Simulation summary

DFT-r2SCAN gives PbIr2O6 [#162] a magnetic moment of 0.22 μB per atom.
r²SCAN+U+rVV10 gives K2CoI3Br [#11] a magnetic moment of 0.00 μB per atom.
DFT-r2SCAN predicts that Zr2Mn2In [#65] has a magnetic moment of 1.54 μB per atom.
DFT-r2SCAN predicts that SrCu2(TeO3)2Cl2 [#4] has a magnetic moment of 0.00 μB per atom.
r²SCAN+rVV10 predicts that CsKEu2Bi2 [#99] has a magnetic moment of 2.33 μB per atom.
DFT-r2SCAN predicts that Mn4Co3Ni [#139] has a magnetic moment of 2.14 μB per atom.
DFT-r2SCAN gives Sr5InAl2 [#140] a magnetic moment of 0.05 μB per atom.
DFT-r2SCAN predicts that La5Rh3Ga2 [#199] has a magnetic moment of 0.08 μB per atom.
r²SCAN+U gives Li2NiMn2O6 [Cmce] a magnetic moment of 0.00 μB per atom.
DFT-r2SCAN gives NiCoCr4S8 [#216] a magnetic moment of 0.50 μB per atom.
DFT-r2SCAN gives Tl4LaNp3O12 [#229] a magnetic moment of 0.00 μB per atom.
r²SCAN+U predicts that MgZn6Mn12O24 [#1] has a magnetic moment of 0.00 μB per atom.
DFT-r2SCAN gives MgCoSb [#166] a magnetic moment of 0.00 μB per atom.
DFT-r2SCAN predicts that Ba2SrGe2 [P4/mbm] has a magnetic moment of 0.00 μB per atom.
r²SCAN+U predicts that AcVAsO6 [P312] has a magnetic moment of 0.00 μB per atom.
DFT-r2SCAN gives Mo2Mn21C6 [#225] a magnetic moment of 0.52 μB per atom.